Simulation summary

rutile O2Sn (P42/mnm), pair made of a substitutional indium impurity at the tin site and a substitutional indium impurity at the tin site (In_Sn–In_Sn), charge -1, spin 1/2, about Cs symmetry, nucleus: In with 6 O at 2.09 to 2.25 Å, part of the defect, 2.25 Å from the atom with the most spin / HSE / quadrupolar coupling constant CQ of ¹¹⁵In: 146 MHz / quadrupole asymmetry parameter: 0.26 / local spin population from Voronoi analysis: -0.004 electrons / atomic s spin population ρs (PAW sphere): -0.002 electrons / p contribution to the site's PAW-sphere spin magnetisation: -0.005 electrons / atomic d spin population ρd (PAW sphere): -0.001 electrons
β-N4Si3, pair made of a substitutional magnesium impurity at the silicon site and an oxygen interstitial (Mg_Si–O_i), q = -1, S = 1/2, approximate Cs symmetry / HSE / integrated spin density summed over all Mg sites: 0.01 electrons / integrated spin density summed over all N sites: 0.37 electrons / integrated spin density summed over all O sites: 0.59 electrons / integrated spin density summed over all Si sites: 0.02 electrons
amorphous In-Ga oxide (In:Ga = 1:5), O atom (neighbours Ga at 1.79 Å (which has 4 O), Ga at 1.84 Å (4 O), Ga at 1.95 Å (6 O); 3.03 Å from the defect) at an O vacancy holding one H (charge +1; as H on metal; the missing O was bonded to 4 Ga; nearest metals Ga at 1.9 Å, Ga at 2.1 Å, Ga at 2.5 Å, Ga at 2.7 Å and Ga at 3.0 Å) / HSE06 on r2SCAN geometries (remark: such values missed their lab check; a learned potential made the glass; the structure isn't a minimum in HSE06; includes a lasting rearrangement of the glass) / electric quadrupole coupling constant C_Q of the O-17 nucleus: 5.44 MHz / η (EFG): 0.48
a-InGaZnO (In:Ga:Zn = 5:1:3), O atom (bonded to 2 In, 1 Ga and 1 Zn; 2.97 Å from the defect) at an O vacancy with one H 3.0 Å away (charge -1; as H on metal; the missing O was bonded to 1 Ga and 2 Zn; the metals nearest to the vacant site are Ga at 1.6 Å, Zn at 1.7 Å, Zn at 2.0 Å, Zn at 3.0 Å and Zn at 3.2 Å) / r²SCAN (remark: not checked against measurements; a learned potential made the glass; it may ionize in a larger cell; metals trap two of the electrons, and in HSE06 such forms are almost never as stable as charge +1; without the cell's charged background, about 0.2 eV higher per unit of positive charge; with the core hole its sign may differ) / O 1s BE shift (initial state only) vs. mean O BE of the defect-free film: 0.24 eV / ΔEB(O 1s, initial state) with respect to the same site in the defect-free cell: -0.14 eV
an O vacancy near the interface of SiO2 on the polar faces of Al0.25Ga0.75N, 1.1 Å into the amorphous SiO2 from interface 2, the N face, (000-1), of Al0.25Ga0.75N against SiO2, total charge 0, reaction: Si-Si + H2O → Si-OH + H-Si / r2SCAN+rVV10 (remark: one path at one site in one model; the bonds that change differ from those named; an end point may not be fully relaxed; the path dips below its end; the reactants have a lower arrangement; not checked against measurements) / ΔE_rxn: 0.11 eV
bare W(110), band of the skeletal bend at W bonded to S and 10 W (mixed with the skeletal bend at S bonded to C and three W; W-S stretch of S bonded to C and three W; one mode per cell) at the reacting site after the step EtSH → SEt* + H* (EtSH dissociates at a bond to H), 1.1 nm² cell / r2SCAN+rVV10 (remark: such values missed their lab check in r2SCAN+rVV10; the product may have lower forms) / harmonic normal-mode frequency: 390 cm^-1 / harmonic freq. (deuterated, H → D): 365 cm^-1
the gas-phase oxidative addition Rh(EtCp)(CO) + CH4 → RhH(EtCp)(CH3)(CO) / PBE0-D3(BJ)//ωB97X-D3(BJ) (remark: the same calculation in ωB97M-V missed its lab check on activation energies) / relative enthalpy ΔH of the singlet TS in step 2 of 2 at 298 K (separated reactants as zero): -30.2 kJ/mol
In-Zn-O in the amorphous phase (In:Zn at. ratio 5:1), O atom (neighbours In at 2.22 Å (which has 6 O), In at 2.22 Å (5 O), In at 2.25 Å (6 O), In at 2.29 Å (5 O); 2.43 Å from the defect) at an O vacancy (charge +2; the missing O was bonded to 3 In; nearest metals In at 2.3 Å, In at 2.4 Å, In at 2.4 Å, In at 3.2 Å and In at 3.5 Å) / LAK with a full core hole on r2SCAN geometries (remark: such values missed their lab check; a learned potential made the glass) / shift in the O K-edge absorption threshold with respect to the same atom without the defect: 0.11 eV / O K-edge XANES centroid shift (same atom, with defect minus without): 0.06 eV
a-InGaZnO (In:Ga:Zn = 2:1:2), O atom (bonded to 2 In and 1 Ga; 3.27 Å from the defect) at interstitial H (charge +1; as a hydroxyl; nearest metals Zn at 2.4 Å, In at 2.7 Å, In at 2.7 Å, In at 2.8 Å and Zn at 2.9 Å) / LAK on r2SCAN geometries (remark: such values missed their lab check; a learned potential made the glass) / electric quadrupole coupling constant C_Q of the O-17 nucleus: 4.45 MHz
m-O2Zr, pair made of a substitutional germanium impurity at the zirconium site and a substitutional silicon impurity at the zirconium site (Ge_Zr–Si_Zr), lowest-energy configuration for each charge state / DD-r2SCAN (remark: not checked against measurements) / P_min (q = 0), lowest principal value of the elastic dipole tensor Pij (P > 0 for expansion): -20.1 eV / second-largest principal component of the elastic dipole tensor for charge state 0 (positive if the defect expands the lattice): -5.4 eV / largest principal value of the elastic dipole tensor in charge state 0 (positive for lattice expansion): 3.1 eV
α-cristobalite SiO2(101) with 4.9 single silanols per nm², reaction O-Si(SiCl3)Cl2* + H2O → O-SiCl2(OH)* + SiHCl3 (co-reactant's ligand exchange; following O-H* + Si2Cl6 → O-Si(SiCl3)Cl2* + HCl; the grafted Si is bonded to one O of the surface; SiCl3 = trichlorosilyl), 1.63 nm² cell / HSE06-D3(BJ)//r2SCAN+rVV10 (remark: not checked against measurements; other bonds change too) / ΔE_rxn (separated reactants → separated products): -0.67 eV / energy of the adsorbed products relative to the separated reactants, prior to desorption: -1.26 eV / desorption energy of the gas-phase product: 0.59 eV
diamond-cubic Ge (Fd-3m), Ir on Ge's site, in its lowest form at each charge / r²SCAN / ε(+1/0) − Ev: 0.26 eV / linear pressure coefficient of ε(+1/0) − E_VBM: 0 meV/GPa / rate of change with pressure of EC − ET for the (+1/0) level: 47 meV/GPa
a-Ga2O3, Ga atom (bonded to 5 O; 3.67 Å from the defect) at an O vacancy (charge +2; the missing O was bonded to 3 Ga; nearest metals Ga at 1.9 Å, Ga at 2.2 Å, Ga at 2.9 Å, Ga at 3.0 Å and Ga at 3.2 Å) / LAK on r2SCAN geometries (remark: such values missed their lab check; a learned potential made the glass; includes a lasting rearrangement of the glass) / C_Q(⁷¹Ga): -10.8 MHz
elementary step *H2O → *OH + *H on Ir(211) in the presence of 1.6 adsorbed MeCp per nm², lateral cell area: 1.82 nm² / optB88-vdW//rev-vdW-DF2 (remark: the same calculation in rev-vdW-DF2 missed its lab check on clean surfaces' barriers; the clean surface's cell may differ in width) / change in transition-state energy from the clean surface, with both energies relative to the gas: 0.02 eV
amorphous Al3O3N, reaction Al-O + NH3 → Al-NH2 + H-O of one molecule with one Al-O bond, at one 1.78 Å bond picked for a low transition state and for a low product, with the attacked Al bonded to 4 O and 1 N, and the leaving O to 3 Al at angles of 131° and 134° to the bond, at the transition state / r2SCAN+rVV10 (remark: a learned potential made the glass; other bonds change too; the attacked bond doesn't fully break) / q_Bader(attacked Al): 2.49 e / QTAIM charge of the leaving O atom: -1.57 e / Bader charge on the N atom of the molecule: -1.60 e / Bader effective charge of the H atom that undergoes transfer: 0.59 e
loss of CH3* from Al(CH3)* to leave Al* on the Pt(111) facet / r2SCAN+rVV10//rev-vdW-DF2 (remark: the same calculation in rev-vdW-DF2 missed its lab check; a much lower path may exist) / forward barrier Ea,fwd, referenced to the adsorbed reactant: 1.14 eV
luzonite Ga3AlAs4 (P-43m), interstitial Au, an ordered alloy / DD-RSH-CAM / nearest-neighbor Au-As distance (charge state +1): 2.53 angstrom / nearest-neighbor Au-As distance (charge state -1): 2.42 angstrom
Sc2O3 (amorphous), reaction Sc-O + HF → Sc-F + H-O of one molecule with one Sc-O bond, for one 2.03 Å bond chosen as representative, with 6 O around the Sc under attack and 4 Sc around the leaving O, at 92°, 98° and 119° to the bond / r2SCAN+rVV10 (remark: this method missed its lab check on reaction energies; a learned potential made the glass; other bonds change too; the search is unsure in glasses with a metal; the molecule falls apart with no barrier; the attacked bond doesn't fully break; includes a lasting rearrangement of the glass) / energy change on reaction, starting from the free gas and the gas-free glass (negative when favoured): -0.20 eV
Ru(chd)(CO)3 adsorbed on Ru(10-15) precovered with 11.8 H per nm², 1.69 nm² cell, chd: 1,3-cyclohexadiene / RPBE//rev-vdW-DF2 (remark: the same calculation in rev-vdW-DF2 missed its lab check on clean surfaces; an adsorbed state may be short-lived) / adsorption energy E_ads (negative = bound): 0.65 eV
the aqueous cleavage of the Si-Si bond of Si(OH)3-Si(SiH3)3 (a cluster model of silicon) by HF, 3 further explicit waters, etchant at 1 mol/L, associative path / PBE0-D3(BJ)/SMD//B3LYP-D4 (remark: this method missed its lab check) / free energy of activation ΔG_act (25 °C, max. rise from reactants or any prior minimum): 55.1 kJ/mol / log10(k_Eyring/s⁻¹) per bond at 25 °C with 1 mol/L etchant: 3.1
diamond cubic Si (Fd-3m), Sb on Si's site next to interstitial Si, net spin 0 μB at charge +3 and 1 μB at charge +2, in a metastable form at charge +2 / DD-r2SCAN (remark: the pair isn't bound at some charges; the carrier changes its orbital on the way; such barriers missed their lab check, and real ones can be far lower) / electron capture barrier from Marcus theory (initial charge state +3): 0.34 eV / classical hole capture barrier at charge +2 from the configuration coordinate diagram: 0.02 eV / Marcus barrier for hole capture in charge state +2: 0.01 eV
reaction Al(Me-amd)I2* → AlI2* + Me-amd* on Al/Cu-terminated η2-CuAl(001) (axes b < c < a), Me-amd: N,N'-dimethylacetamidinate / harmonic transition-state theory on rev-vdW-DF2 (remark: this method missed its lab check on barriers) / log10(kf/s⁻¹) at 200 °C: 7.2 / log10(kf/s⁻¹) at 300 °C: 8.4 / log10(kf/s⁻¹) at 400 °C: 9.2 / log10 of the site-normalized backward rate constant in s⁻¹ at unit coverages, 300 °C: 9.1 / reactive sticking coefficient at 300 °C (log10): 0.0
Au (Fm-3m), Ti migration by the vacancy mechanism, on Au's site, paired with a vacancy of Au / RPBE on r2SCAN geometries (remark: the same calculation in r2SCAN missed its lab check on differences between solutes; sensitive to the numerical settings; a moment differs between the k-meshes) / diffusion activation energy at the equilibrium vacancy concentration: 1.34 eV / Ea for diffusion at constant cv: 1.05 eV
SiBr adsorbed on Si-terminated Mo5Si3(110) / r2SCAN+rVV10//rev-vdW-DF2 (remark: the same calculation in rev-vdW-DF2 missed its lab check) / energy of formation from SiH4(g), HBr(g) and H2(g): -1.55 eV